Computed values

| compound | case | method | remark | isotropic hyperfine coupling constant of ¹⁷⁷Hf [MHz] | axial part (A∥ − A_iso)/2 of the ¹⁷⁷Hf hyperfine tensor [MHz] |
|---|---|---|---|---|---|
| ferroelectric orthorhombic hafnium oxide | oxygen vacancy neighboring carbon incorporated on the oxygen sublattice, charge +3, spin 1/2, on the O site with 3 Hf at a mean 2.10 Å and the O site with 4 Hf at a mean 2.18 Å, about C1 symmetry, nucleus: Hf with 7 O at 2.03 to 2.26 Å, 4.72 Å from the atom with the most spin | HSE06 hybrid DFT | the electron may be partly the host's own; the isotropic part lacks core polarization | 13.5 | 0.76 |